According to SevenNet-l3i5 (machine-learned potential), Pb2SSe in I41/amd (at 3 GPa) has an atomic volume of 27.1 Å3/atom.